Q: What does DFT-PBEsol give for Fe2 Mn1 Ni8 (C2/m)?
A: The cell volume per atom is 10.7 A^3/atom.

Task: estimate the DFT-r2SCAN result for B3 Ta3 W1 (R3m) (under 3 GPa).
Answer: ΔV/V_0 -1.183 %

Q: What does PET-MAD-S 1.6+D3(BJ) (machine-learned potential) give for C9H6FeO8 (P-1) (under 1.5 GPa) (remark: without LO-TO splitting)?
A: The maximum zone-center phonon frequency (no LO-TO splitting) is 3201 cm⁻¹.

Task: estimate the DFT-r2SCAN result for Fe1 Lu1 N1 S1 (P4/mmm) (remark: not the ground state).
Answer: cell volume per atom 14.7 A^3/atom

Task: estimate the PET-OMat-S (machine-learned potential) result for CaMgNiGa2 (P4/mmm) (remark: without LO-TO splitting).
Answer: maximum zone-center phonon frequency (no LO-TO splitting) 395 cm⁻¹

Task: estimate the DFT-r2SCAN result for Cs1 F1 I1 (I4/mmm).
Answer: Debye temperature (elastic) 127.9 K

Task: estimate the DFT-r2SCAN result for Pt4 Ta1 V3 (Pmm2).
Answer: cell volume per atom 15.1 A^3/atom

Task: estimate the DFT-HSE06 result for Au1 Ga12 Pt1 Sr2 (I4/mmm).
Answer: D(E) averaged from about 0.4 eV below to about 0.4 eV above E_F 0.236 states/eV per atom

Q: What does AM05 give for Cu2 Lu1 Te4 Y1 (P2/m)?
A: The E_f is -0.84 eV/atom.

Q: What does MEAM (force field) give for Ni1 Ti7 (Im-3m)?
A: The compression modulus is 113 GPa.

Q: What does MACE-MPA-0 (machine-learned potential) give for Cd2MnPN4 (Fmm2)?
A: The cell volume per atom is 12.9 A^3/atom.

Task: estimate the DFT-r2SCAN result for As3 Cd2 Cs1 Mg2 (P-4m2).
Answer: Debye temperature (elastic) 216.7 K

Task: estimate the MN12-L result for Cd1 Co1 Cs1 H6 (P312) (under 12 GPa).
Answer: CBM effective mass 1.19 m₀

Q: What does r²SCAN+D3(BJ) give for As1 Sb3 Te3 (R-3m) (remark: doubtful)?
A: The D(E) averaged from about 0.4 eV below to about 0.4 eV above E_F is 0.209 states/eV per atom.

Q: What does rev-vdW-DF2 give for Bi1 S1 Tl1 (C2/m)?
A: The E_f is -0.19 eV/atom.

Q: What does MEAM (force field) give for Al3 Ni2 (I4/mmm) (-2.4% uniaxial strain parallel to [100])?
A: The cell volume per atom is 12.8 A^3/atom.

Q: What does DFT-PBEsol give for Co3 Ga2 Ge1 (Cmmm) (spin-unpolarized)?
A: The D(E) averaged from about 0.4 eV below to about 0.4 eV above E_F is 0.743 states/eV per atom and the energy relative to the ferromagnetically initialized state is 21.20 meV per Co atom.

Task: estimate the OFR2 result for MoCo2NiSi5 (Cm) (+1% uniaxial strain along [001], other dimensions held).
Answer: calculated band gap 0.00 eV

Task: estimate the LAK result for HfPd2Cu (P4/mmm).
Answer: cell volume per atom 16.2 A^3/atom

Task: estimate the MACE-MPA-0 (machine-learned potential) result for O1 Se1 Zn2 (P-4m2).
Answer: compression modulus 80 GPa

Q: What does DFT-HSE06 give for Mg1 Mn3 S1 Se1 Te2 (Cm)?
A: The calculated band gap is 1.81 eV.

Task: estimate the PET-OMat-S (machine-learned potential) result for Co2 Fe2 Ni3 Pt1 (I4mm).
Answer: Hill-averaged shear modulus G_H 89.48 GPa, E_VRH 230.1 GPa, C11 238.9 GPa, C12 155.8 GPa, C13 137.0 GPa and C33 275.3 GPa

Task: estimate the PET-OMat-S (machine-learned potential) result for As1 S1 (P6_3/mmc) (under 4.5 GPa) (remark: doubtful: it includes the strain energy of another functional's geometry).
Answer: ΔH relative to C2/c 250.1 meV/atom

Q: What does B1WC give for Ni1 O3 Se1 (Pnma) (remark: not the ground state)?
A: The calculated band gap is 3.30 eV.

Task: estimate the DFT (LDA) result for C4 Sn1 Ta3 (Pm) (remark: doubtful: it includes the strain energy of another functional's geometry).
Answer: E_f 0.53 eV/atom

Q: What does DFT (LDA) give for Fe1 Ir1 Pt6 (I4/mmm) (remark: doubtful: it includes the strain energy of another functional's geometry)?
A: The E_f is -0.07 eV/atom.

Q: What does DFT-HSE06 give for Pb2 Se3 Si1 Te1 (P2_1/m)?
A: The calculated smallest valence-to-conduction band gap at the same k-point is 1.632 eV.

Task: estimate the vdW-DF2 result for In1 Mn1 N1 Zn2 (P4/mmm) (lattice fixed to that of MnCo2InN).
Answer: D(E) averaged from about 0.2 eV below to about 0.2 eV above E_F 0.436 states/eV per atom, spin polarization near the Fermi level -37.12 % and maximum local spin moment 2.323 Bohr magnetons

Task: estimate the DFT-HSE06 result for B2 MgO (under 16 GPa).
Answer: CBM effective mass 0.33 m₀

Q: What does PBEsol+D3(BJ) give for Al1 K1 Se2 (I4/mcm) (+1.2% (001) biaxial strain)?
A: The direction-averaged hole mass m_h (harmonic mean) is 0.747 m₀, the elastic strain energy is 1.082 meV/atom and the avg. in-plane stress (+ = tension) is 0.795 GPa.

Q: What does DFT-r2SCAN give for Ge3 In1 Ir4 Sr2 (P-4m2)?
A: The E_f is -0.59 eV/atom.

Task: estimate the DFT-PBEsol result for Ba2 In1 O1 Sr1 (P4/mmm).
Answer: cell volume per atom 30.3 A^3/atom